[PBEsol] MgSnTe₂ (#166), at a pressure of 1.5 GPa: DOS within ~0.2 eV of EF = 0.033 states/eV per atom
[TM] ScCo₃B₂ (#191), +3% strain along the [11-20] axis, no transverse cell relaxation: DOS within ~0.2 eV of EF = 0.553 states/eV per atom, E_strained − E_unstrained = 10.75 meV per atom, uniaxial stress σ (positive in tension) = 11.36 GPa
[r2SCAN] Ag₄Zn₂Ge (#65): V/N = 17.3 Å^3/atom
[PBEsol] Zn2PN3 (Cmc21): theoretical min. direct gap = 3.347 eV
[r2SCAN] In₄AsPSb₂ (#8): highest zone-center phonon frequency of the computed cell = 301.2 cm^-1, ΔE_mix vs. Cm In₂AsSb and Cm In₂PSb = 1.626 meV per atom
[HSE06] In₂Ga₂AlSb₅ (#160): E_form = -0.23 eV per atom
[MS-PBEl] CaPb₂WO₆ (#12): V/N = 14.7 Å^3/atom
[HSE12s] HfMnAu₄ (#123), at a pressure of 8 GPa: DOS within ~0.2 eV of EF = 0.257 states/eV per atom, degree of spin polarisation around EF = 16.90 %, largest single-site spin moment (m_max) = 4.568 μ_B